DFT results

Calculations on a Cl interstitial in elemental silicon (defect charge +1, carrier-phonon scattering not included) with r²SCAN + T-matrix and Boltzmann transport (remark: this method missed its lab check on dopants that give free carriers; rough, as an atom is too loosely held to be harmonic) yield a lattice thermal conductivity (LTC) with 1 × 10^17 defects/cm^3 at T = 300 K of 165 W m⁻¹ K⁻¹, a lattice component of the thermal conductivity at 300 K with 1 × 10¹⁸ defects per cm³ of 163 W m⁻¹ K⁻¹, a lattice thermal conductivity (LTC) with 1 × 10^19 defects/cm^3 at T = 300 K of 148 W m⁻¹ K⁻¹, a κ_ph (T = 300 K, N_def = 1 × 10²⁰ cm⁻³) of 96.7 W m⁻¹ K⁻¹ and a 300 K lattice thermal conductivity at a defect density of 1E21 cm-3 of 39.6 W m⁻¹ K⁻¹.
With r²SCAN + T-matrix and Boltzmann transport, we obtain for Sn on Ga's site in ZnInGaO4 in R3m (ordered model, charge +1, no free-carrier scattering, 1e20 defects/cm³, averaged over directions) (remark: this method missed its lab check on dopants that give free carriers; the defect's scattering is probably a little low; the real, disordered material conducts heat much less well) a phonon thermal conductivity at 300 K with defect-induced force-constant changes but no mass difference of 24.1 W m⁻¹ K⁻¹.
Calculations on Co substituting for Si in 4H-carborundum in P63mc, no. 186 (4H, hex. Si site, net charge +1, 1E+20 defects/cc, excl. free-carrier scattering, orientation avg.) with HSE06 (partly with r²SCAN force constants) + T-matrix and Boltzmann transport (remark: the same calculation in r2SCAN missed its lab check on dopants that give free carriers; from a small supercell, whose images affect the defect strongly) yield a LTC at 300 K with the defect modelled solely by its mass difference ΔM of 290 W m⁻¹ K⁻¹.
With PBEsol (partly with r²SCAN force constants) + T-matrix and Boltzmann transport, we obtain for substitutional Ce in diamond (carbon) (defect charge +2, carrier-phonon scattering not included) (remark: the same calculation in r2SCAN missed its lab check on dopants that give free carriers; rough, as it's largely extrapolated to long waves; from a small supercell, whose images affect the defect strongly) a 300 K lattice thermal conductivity at a defect density of 1E21 cm-3 of 87.0 W m⁻¹ K⁻¹.
With PBEsol (partly with r²SCAN force constants) + T-matrix and Boltzmann transport, we obtain for Mg substituting for In in indium monoarsenide (charge -1, defect conc. 1E20 cm-3, w/o free-carrier scattering) (remark: the same calculation in r2SCAN missed its lab check on dopants that give free carriers; the defect's scattering is probably a little low; the change in the bonds probably reaches beyond the atoms calculated; the host's gap nearly or wholly closes in this functional) a LTC at 300 K with a 20 nm boundary MFP of 2.74 W m⁻¹ K⁻¹, a LTC at 300 K with a 100 nm boundary MFP of 5.35 W m⁻¹ K⁻¹ and a LTC at 300 K with a 1000 nm boundary MFP of 9.88 W m⁻¹ K⁻¹.
Calculations on Ba substituting for Mg in magnesium monoxide (with 1 × 10²⁰ cm⁻³ of charge-neutral defects) with r²SCAN + T-matrix and Boltzmann transport (remark: this method missed its lab check) yield a LTC at 300 K with the defect modelled solely by its mass difference ΔM of 43.1 W m⁻¹ K⁻¹ and a phonon thermal conductivity at 300 K with defect-induced force-constant changes but no mass difference of 35.8 W m⁻¹ K⁻¹.
Calculations on K substituting for Al in α-aluminum(III) oxide in R-3c, no. 167 (defect charge -2, K in a relaxed off-site position, scattering by free carriers excluded, 1e20 defects per cm³, mean over crystal directions) with r²SCAN + T-matrix and Boltzmann transport (remark: this method missed its lab check on dopants that give free carriers) yield a LTC at 300 K with the defect modelled solely by its mass difference ΔM of 38.7 W m⁻¹ K⁻¹.
With HSE06 (partly with r²SCAN force constants) + T-matrix and Boltzmann transport, we obtain for As on N's site in wurtzite GaN in P63mc (neutral, 1e20 defects/cm³, averaged over directions) (remark: the same calculation in r2SCAN missed its lab check) a LTC at 300 K with a 20 nm boundary MFP of 16.7 W m⁻¹ K⁻¹, a LTC at 300 K with a 100 nm boundary MFP of 36.6 W m⁻¹ K⁻¹ and a LTC at 300 K with a 1000 nm boundary MFP of 70.1 W m⁻¹ K⁻¹.
With HSE06 (partly with r²SCAN force constants) + T-matrix and Boltzmann transport, we obtain for a Fe interstitial in cubic boron monoarsenide (charge q = 0, 2S = 2) (remark: the same calculation in r2SCAN missed its lab check; leaves out scattering by the defect's spin or reorientation; from a small supercell, whose images affect the defect strongly) a lattice thermal conductivity (LTC) with 1 × 10^17 defects/cm^3 at T = 300 K of 1570 W m⁻¹ K⁻¹, a lattice component of the thermal conductivity at 300 K with 1 × 10¹⁸ defects per cm³ of 1230 W m⁻¹ K⁻¹, a lattice thermal conductivity (LTC) with 1 × 10^19 defects/cm^3 at T = 300 K of 496 W m⁻¹ K⁻¹, a κ_ph (T = 300 K, N_def = 1 × 10²⁰ cm⁻³) of 152 W m⁻¹ K⁻¹ and a 300 K lattice thermal conductivity at a defect density of 1E21 cm-3 of 61.8 W m⁻¹ K⁻¹.
Calculations on In substituting for Ge in rutile germanium(IV) oxide in P42/mnm, no. 136 (q = -1, without phonon-carrier scattering, orientational average) with HSE06 (partly with r²SCAN force constants) + T-matrix and Boltzmann transport (remark: the same calculation in r2SCAN missed its lab check on dopants that give free carriers; the defect's scattering is probably a little low) yield a lattice thermal conductivity (LTC) with 1 × 10^17 defects/cm^3 at T = 300 K of 52.4 W m⁻¹ K⁻¹, a lattice component of the thermal conductivity at 300 K with 1 × 10¹⁸ defects per cm³ of 52.2 W m⁻¹ K⁻¹, a lattice thermal conductivity (LTC) with 1 × 10^19 defects/cm^3 at T = 300 K of 50.6 W m⁻¹ K⁻¹, a κ_ph (T = 300 K, N_def = 1 × 10²⁰ cm⁻³) of 41.6 W m⁻¹ K⁻¹ and a 300 K lattice thermal conductivity at a defect density of 1E21 cm-3 of 22.6 W m⁻¹ K⁻¹.
With PBEsol (partly with r²SCAN force constants) + T-matrix and Boltzmann transport, we obtain for V on Hf's site in monoclinic HfO2 in P21/c (charge +1, no free-carrier scattering, 1e20 defects/cm³, averaged over directions) (remark: the same calculation in r2SCAN missed its lab check on dopants that give free carriers; the defect's scattering is probably a little low; the host's anharmonic force constants fit less well than usual) a phonon thermal conductivity at 300 K with defect-induced force-constant changes but no mass difference of 10.8 W m⁻¹ K⁻¹.
With HSE06 (partly with r²SCAN force constants) + T-matrix and Boltzmann transport, we obtain for Sn on Ga's site in zinc-blende GaP in F-43m (charge +1, no free-carrier scattering) (remark: the same calculation in r2SCAN missed its lab check on dopants that give free carriers; the defect's scattering is probably a little low) a lattice thermal conductivity (LTC) with 1 × 10^17 defects/cm^3 at T = 300 K of 114 W m⁻¹ K⁻¹, a lattice component of the thermal conductivity at 300 K with 1 × 10¹⁸ defects per cm³ of 112 W m⁻¹ K⁻¹, a lattice thermal conductivity (LTC) with 1 × 10^19 defects/cm^3 at T = 300 K of 100 W m⁻¹ K⁻¹, a κ_ph (T = 300 K, N_def = 1 × 10²⁰ cm⁻³) of 62.3 W m⁻¹ K⁻¹ and a 300 K lattice thermal conductivity at a defect density of 1E21 cm-3 of 27.7 W m⁻¹ K⁻¹.
With PBEsol (partly with r²SCAN force constants) + T-matrix and Boltzmann transport, we obtain for Ta substituting for Sn in rutile tin(IV) oxide in P42/mnm, no. 136 (q = +1, defect density 1×10²⁰ cm⁻³, without phonon-carrier scattering, orientational average) (remark: the same calculation in r2SCAN missed its lab check on dopants that give free carriers) a LTC at 300 K with the defect modelled solely by its mass difference ΔM of 34.9 W m⁻¹ K⁻¹.
With PBEsol (partly with r²SCAN force constants) + T-matrix and Boltzmann transport, we obtain for C on Ga's site in zinc-blende GaAs in F-43m (charge +1, no free-carrier scattering) (remark: the same calculation in r2SCAN missed its lab check on dopants that give free carriers; the defect's scattering is probably a little low) a lattice thermal conductivity (LTC) with 1 × 10^17 defects/cm^3 at T = 300 K of 35.9 W m⁻¹ K⁻¹, a lattice component of the thermal conductivity at 300 K with 1 × 10¹⁸ defects per cm³ of 35.7 W m⁻¹ K⁻¹, a lattice thermal conductivity (LTC) with 1 × 10^19 defects/cm^3 at T = 300 K of 34.2 W m⁻¹ K⁻¹, a κ_ph (T = 300 K, N_def = 1 × 10²⁰ cm⁻³) of 26.0 W m⁻¹ K⁻¹ and a 300 K lattice thermal conductivity at a defect density of 1E21 cm-3 of 13.3 W m⁻¹ K⁻¹.
Calculations on Fe substituting for In in c-diindium trioxide (S6-symmetric In site, charge +2, 3 unpaired electrons, no free-carrier scattering, 1e20 defects/cm³) with HSE06 (partly with r²SCAN force constants) + T-matrix and Boltzmann transport (remark: the same calculation in r2SCAN missed its lab check on dopants that give free carriers; the defect's scattering is probably a little low; leaves out scattering by the defect's spin or reorientation; the change in the bonds probably reaches beyond the atoms calculated) yield a phonon thermal conductivity at 300 K with defect-induced force-constant changes but no mass difference of 11.6 W m⁻¹ K⁻¹.
Calculations on vanadium substituting for Si in zincblende GeSi (ordered structure, charge state -1, 2 unpaired electrons, free-carrier scattering neglected, defect concentration 1 × 10²⁰ cm⁻³) with r²SCAN + T-matrix and Boltzmann transport (remark: this method missed its lab check on dopants that give free carriers; leaves out scattering by the defect's spin or reorientation; the real, disordered material conducts heat much less well) yield a LTC at 300 K with a 20 nm boundary MFP of 7.55 W m⁻¹ K⁻¹, a LTC at 300 K with a 100 nm boundary MFP of 15.4 W m⁻¹ K⁻¹ and a LTC at 300 K with a 1000 nm boundary MFP of 28.7 W m⁻¹ K⁻¹.
With PBEsol (partly with r²SCAN force constants) + T-matrix and Boltzmann transport, we obtain for V_In in indium monophosphide (charge -3, defect conc. 1E20 cm-3, w/o free-carrier scattering) (remark: the same calculation in r2SCAN missed its lab check on dopants that give free carriers; the defect's scattering is probably a little low; the change in the bonds probably reaches beyond the atoms calculated; from a small supercell, whose images affect the defect strongly; a lower structure may have been missed; this charge state may not be the stable one) a LTC at 300 K with a 20 nm boundary MFP of 2.51 W m⁻¹ K⁻¹, a LTC at 300 K with a 100 nm boundary MFP of 4.16 W m⁻¹ K⁻¹ and a LTC at 300 K with a 1000 nm boundary MFP of 6.71 W m⁻¹ K⁻¹.
With HSE06 (partly with r²SCAN force constants) + T-matrix and Boltzmann transport, we obtain for P substituting for O in beta-gallium sesquioxide in C2/m, no. 12 (3-fold O site (bonded to 2 tetrahedral Ga), q = -1, off-site P, without phonon–carrier scattering, defect density 1e20 cm⁻³, orientational average) (remark: the same calculation in r2SCAN missed its lab check on dopants that give free carriers; the defect's scattering is probably a little low) a phonon thermal conductivity at 300 K with defect-induced force-constant changes but no mass difference of 12.8 W m⁻¹ K⁻¹.
Calculations on an O interstitial in beta-trisilicon tetranitride (q = -2, without phonon-carrier scattering, orientational average) with HSE06 (partly with r²SCAN force constants) + T-matrix and Boltzmann transport (remark: the same calculation in r2SCAN missed its lab check on dopants that give free carriers; the defect's scattering is probably a little low; this method makes the pure crystal's conductivity far too high) yield a lattice thermal conductivity (LTC) with 1 × 10^17 defects/cm^3 at T = 300 K of 204 W m⁻¹ K⁻¹, a lattice component of the thermal conductivity at 300 K with 1 × 10¹⁸ defects per cm³ of 201 W m⁻¹ K⁻¹, a lattice thermal conductivity (LTC) with 1 × 10^19 defects/cm^3 at T = 300 K of 180 W m⁻¹ K⁻¹, a κ_ph (T = 300 K, N_def = 1 × 10²⁰ cm⁻³) of 112 W m⁻¹ K⁻¹ and a 300 K lattice thermal conductivity at a defect density of 1E21 cm-3 of 49.1 W m⁻¹ K⁻¹.
With r²SCAN + T-matrix and Boltzmann transport, we obtain for a Ta interstitial in aluminium nitride (q = +5, defect density 1×10²⁰ cm⁻³, without phonon-carrier scattering, orientational average) (remark: this method missed its lab check on dopants that give free carriers; the defect's scattering is probably a little low) a phonon thermal conductivity at 300 K including only the defect's force-constant perturbation and not its mass of 130 W m⁻¹ K⁻¹.
Calculations on C substituting for Be in wurtzite beryllium monoxide (charge state -4, off-site C (interstitial–vacancy-like), free-carrier scattering neglected, defect concentration 1×10²⁰ cm⁻³, directionally averaged) with r²SCAN + T-matrix and Boltzmann transport (remark: this method missed its lab check on dopants that give free carriers) yield a LTC at 300 K with the defect modelled solely by its mass difference ΔM of 343 W m⁻¹ K⁻¹.